First-principles data

r2SCAN+rVV10 gives the reaction [CH2O3S]H* + RuO4 → [CH2O3S]ORuO2(OH)* at a full inhibitor layer of methanesulfonic acid (bound by MeSO3H + OH* → CH3SO3* + H2O; 0.7 per nm²) on SiOCH, modeled as methylated amorphous SiO₂ with 2.8 Si-CH₃ and 1.4 OH per nm² (1.45 nm² cell) (remark: an unconfirmed saddle; one patch of a glass that a learned potential made; the slab may have a lower form) an interatomic distance between the reacting hydrogen and oxygen atoms at the transition state of 1.10 Å, an interatomic distance between the reacting carbon and oxygen atoms at the transition state of 2.24 Å and an interatomic distance between the reacting carbon and hydrogen atoms at the transition state of 1.51 Å.